RPBE gives pseudomorphic Os on Nb(100) (remark: the same calculation in r2SCAN+rVV10 missed its lab check on wetting) an energy cost per film atom of growing monolayer 1 from strain-free bulk metal (negative when wetting is favoured) of -0.11 eV, a ΔE<sub>f</sub> (ML 2) per atom vs. unstrained bulk metal of 0.96 eV, a ΔE<sub>f</sub> (ML 3) per atom vs. unstrained bulk metal of 0.94 eV, a formation energy of the first monolayer per unit area, from the bulk metal and the bare substrate of -0.15 J/m2, a first-layer binding energy per atom with respect to isolated gas-phase atoms (positive if bound) of 7.70 eV and an energy per atom to bury the first monolayer beneath the top substrate layer of -0.09 eV.